First-principles data

According to PBEsol+DMFT, Ti6CrCo5 (space group Cmmm) has a maximum long-time d-shell magnetic moment in the paramagnetic phase of 0.403 μ_B, a largest instantaneous d-shell moment m_inst of 1.867 μ_B and a quasiparticle mass enhancement of 1.552. According to PBEsol+DMFT, RhAg6 (space group I4/mmm) has a maximum long-time d-shell magnetic moment in the paramagnetic phase of 0.302 μ_B, a largest instantaneous d-shell moment m_inst of 1.222 μ_B and a quasiparticle mass enhancement of 1.290. At the PBEsol+DMFT level, Ni6CuCo (space group P4/mmm) shows a maximum long-time d-shell magnetic moment in the paramagnetic phase of 1.300 μ_B, a largest instantaneous d-shell moment m_inst of 1.755 μ_B and a quasiparticle mass enhancement of 2.584. At the PBEsol+DMFT level, Mn2CoPt (space group P4/mmm) shows a maximum long-time d-shell magnetic moment in the paramagnetic phase of 3.616 μ_B and a largest instantaneous d-shell moment m_inst of 3.762 μ_B. At the PBEsol+DMFT level, Co2IrNi3Ga2 (space group P-4m2) (-0.75% biaxial strain in the (001) plane) shows a maximum long-time d-shell magnetic moment in the paramagnetic phase of 1.064 μ_B, a largest instantaneous d-shell moment m_inst of 1.666 μ_B and a quasiparticle mass enhancement of 2.270. According to PBEsol+DMFT, W2V2S5Te3 (space group Pm) (-2.25% biaxial strain in the (100) plane) has a maximum long-time d-shell magnetic moment in the paramagnetic phase of 0.401 μ_B, a largest instantaneous d-shell moment m_inst of 1.877 μ_B and a quasiparticle mass enhancement of 1.246. According to PBEsol+DMFT, CdMnOS (space group P4/nmm) (remark: not the ground state) has a maximum long-time d-shell magnetic moment in the paramagnetic phase of 4.697 μ_B and a largest instantaneous d-shell moment m_inst of 4.728 μ_B. According to PBEsol+DMFT, Hf2Ir2Co2InGa (space group P-4m2) (-2% biaxial strain in the (001) plane) has a maximum long-time d-shell magnetic moment in the paramagnetic phase of 0.629 μ_B, a largest instantaneous d-shell moment m_inst of 1.489 μ_B and a quasiparticle mass enhancement of 1.940. According to PBEsol+DMFT, Co2Ni3Pt3Al4 (space group Pm) (at 15 GPa) has a maximum long-time d-shell magnetic moment in the paramagnetic phase of 0.488 μ_B, a largest instantaneous d-shell moment m_inst of 1.492 μ_B and a quasiparticle mass enhancement of 1.547. According to PBEsol+DMFT, CoPd3Ni4 (space group P4/mmm) has a maximum long-time d-shell magnetic moment in the paramagnetic phase of 1.560 μ_B, a largest instantaneous d-shell moment m_inst of 1.880 μ_B and a quasiparticle mass enhancement of 3.058. According to PBEsol+DMFT, L12 Fe3Ga (space group Pm-3m) (-1.5% uniaxial strain along [111]) has a maximum long-time d-shell magnetic moment in the paramagnetic phase of 1.607 μ_B, a largest instantaneous d-shell moment m_inst of 2.236 μ_B and a quasiparticle mass enhancement of 4.160. According to PBEsol+DMFT, CrPt5 (space group P4/mmm) (+1% biaxial strain in the (001) plane) has a maximum long-time d-shell magnetic moment in the paramagnetic phase of 1.378 μ_B, a largest instantaneous d-shell moment m_inst of 2.484 μ_B and a quasiparticle mass enhancement of 1.497. According to PBEsol+DMFT, TiVIr6 (space group P-6m2) (at 5 GPa) has a maximum long-time d-shell magnetic moment in the paramagnetic phase of 0.121 μ_B, a largest instantaneous d-shell moment m_inst of 1.824 μ_B and a quasiparticle mass enhancement of 1.043. At the PBEsol+DMFT level, CaPdIn6 (space group P4/mmm) shows a maximum long-time d-shell magnetic moment in the paramagnetic phase of 0.004 μ_B, a largest instantaneous d-shell moment m_inst of 0.688 μ_B and a quasiparticle mass enhancement of 1.002. At the PBEsol+DMFT level, TiInSn (space group Cmcm) shows a maximum long-time d-shell magnetic moment in the paramagnetic phase of 0.235 μ_B, a largest instantaneous d-shell moment m_inst of 1.695 μ_B and a quasiparticle mass enhancement of 1.228. At the PBEsol+DMFT level, Co5Pt4 (space group I4/mmm) shows a maximum long-time d-shell magnetic moment in the paramagnetic phase of 1.256 μ_B, a largest instantaneous d-shell moment m_inst of 1.794 μ_B and a quasiparticle mass enhancement of 2.791. According to PBEsol+DMFT, MnCo2Mg3 (space group P4/mmm) (on the lattice of MnCo2Tl3) has a maximum long-time d-shell magnetic moment in the paramagnetic phase of 3.892 μ_B and a largest instantaneous d-shell moment m_inst of 3.934 μ_B. At the PBEsol+DMFT level, Ir2Co3PtAl2 (space group Pmmm) (+1% biaxial strain in the (001) plane, other dimensions held) shows a maximum long-time d-shell magnetic moment in the paramagnetic phase of 0.819 μ_B, a largest instantaneous d-shell moment m_inst of 1.631 μ_B and a quasiparticle mass enhancement of 1.901. At the PBEsol+DMFT level, FeNi5 (space group P-62m) shows a maximum long-time d-shell magnetic moment in the paramagnetic phase of 2.517 μ_B and a largest instantaneous d-shell moment m_inst of 2.751 μ_B. At the PBEsol+DMFT level, MnPd6In (space group Cmmm) shows a maximum long-time d-shell magnetic moment in the paramagnetic phase of 4.149 μ_B and a largest instantaneous d-shell moment m_inst of 4.224 μ_B. According to PBEsol+DMFT, V2CrN (space group P63/mmc) has a maximum long-time d-shell magnetic moment in the paramagnetic phase of 1.154 μ_B, a largest instantaneous d-shell moment m_inst of 2.462 μ_B and a quasiparticle mass enhancement of 1.734. At the PBEsol+DMFT level, HfV2N (space group Cmmm) shows a maximum long-time d-shell magnetic moment in the paramagnetic phase of 0.293 μ_B, a largest instantaneous d-shell moment m_inst of 1.841 μ_B and a quasiparticle mass enhancement of 1.302. According to PBEsol+DMFT, Fe5Pt4Pd (space group Pmmm) has a maximum long-time d-shell magnetic moment in the paramagnetic phase of 2.647 μ_B and a largest instantaneous d-shell moment m_inst of 2.849 μ_B. At the PBEsol+DMFT level, Co2Ga3 (space group P-3m1) shows a maximum long-time d-shell magnetic moment in the paramagnetic phase of 0.221 μ_B, a largest instantaneous d-shell moment m_inst of 1.384 μ_B and a quasiparticle mass enhancement of 1.413.